First-principles data

gas-phase reaction CH3CCH → CH2CCH + H by a collision-limit estimate on PBE0-D3(BJ) with Lindemann falloff (remark: not checked against measurements) -> log10 of an upper bound on the rate constant in s⁻¹ (300 °C, in 100 Pa of N2) -16.6
gas-phase reaction Al(hfac)I2 → AlI2 + hfac, hfac: hexafluoroacetylacetonate by a collision-limit estimate on r²SCAN-D4//PBE0-D3(BJ) with Lindemann falloff (remark: not checked against measurements) -> log10 of an upper bound on the rate constant in s⁻¹ (300 °C, in 100 Pa of N2) -27.1